Simulation summary

The band of the O-H stretch of OH bonded to two Ta (the lower in wavenumber of 2 such; one mode per cell) on amorphous Ta2O5 with 4.7 OH/nm² (cell covering 1.3 square nanometres) was studied in rev-vdW-DF2 (remark: one small patch, and a learned potential made the glass), where its d_avg of the bonds involved in the stretching mode equals 0.977 angstrom.

Within r²SCAN+rVV10, the band of the Hf-N stretch of N bonded to two C and Hf (mixed with the skeletal bend at N bonded to two C and Hf; rock of CH3 bonded to N; the 3rd highest in wavenumber of 3 such; one mode per cell) at the reacting site after the step O-H* + Hf(NEtMe)4 → O-Hf(NEtMe)3* + HNEtMe on amorphous SiO2 with 4.1 OH per nm² (1.5 nm² cell) (remark: one small patch, and a learned potential made the glass; the product may have lower forms) is found to have a d_avg of the bonds involved in the stretching mode of 2.100 angstrom, a longitudinal Cartesian force constant between the bonded atoms of 13.0 eV/Å² and a portion of the band attributable to the stated motion of 28 %.

The band of the antisymmetric C-H stretch of CH3 bonded to N (the higher in wavenumber of 2 such; 3 modes per cell) at the reacting site after the step Si-H* + HfCp(NMe2)3 → Si-Hf(C5H5)(NMe2)2* + HNMe2 on 2×1-reconstructed (100) face of silicon with one hydrogen atom chemisorbed on every dimer atom (cell covering 1.2 square nanometres) was studied in r²SCAN+rVV10 (remark: the product may have lower forms), where its d_avg of the bonds involved in the stretching mode equals 1.094 angstrom and its longitudinal Cartesian force constant between the bonded atoms equals 29.5 eV/Å².

Within r²SCAN+rVV10, the band of the symmetric C-H stretch of CH3 bonded to N (6 modes per cell) at the reacting site after the step Ge-H* + Hf(NMe2)4 → Ge-Hf(NMe2)3* + HNMe2 on 2×1-reconstructed (100) face of germanium with one hydrogen atom chemisorbed on every dimer atom (cell covering 1.3 square nanometres) (remark: the product may have lower forms) is found to have a d_avg of the bonds involved in the stretching mode of 1.101 angstrom and a longitudinal Cartesian force constant between the bonded atoms of 27.6 eV/Å².

Within r²SCAN+rVV10, the band of the antisymmetric W-O stretch of O bonded to three W (the higher in wavenumber of 2 such; 8 modes per cell) on W(110), with half a layer of O in threefold hollows (2×1) (1.1 nm² cell) is found to have a d_avg of the bonds involved in the stretching mode of 2.056 angstrom and a longitudinal Cartesian force constant between the bonded atoms of 8.1 eV/Å².

The band of the O-H stretch of OH bonded to two Hf (one mode per cell) at the reacting site after the step O-H* + HfCl4 → O-HfCl3* + HCl on hydroxylated monoclinic HfO2(-111), with 2.3 terminal OH and 2.3 bridging OH per nm² (1.3 nm² cell) was studied in rev-vdW-DF2 (remark: the product may have lower forms), where its d_avg of the bonds involved in the stretching mode equals 0.973 angstrom.

Within DFT-PBEsol, the band of the O-H stretch of weakly hydrogen-bonded OH bonded to Ga (one mode per cell) on amorphous InGaZnO4 with 6.9 OH per nm² (1.2 nm² cell) (remark: one small patch, and a learned potential made the glass) is found to have a d_avg of the bonds involved in the stretching mode of 0.985 angstrom.

The band of the O-C stretch of CH3 bonded to O (mixed with the skeletal bend at Ru bonded to O and 9 Ru; one mode per cell) at the reacting site before the step OMe* + H* → MeOH (earlier: MeOH dissociates at a bond to H) on pristine Ru(0001) slab (cell covering 1.0 square nanometres) was studied in DFT-PBEsol, where its d_avg of the bonds involved in the stretching mode equals 1.429 angstrom.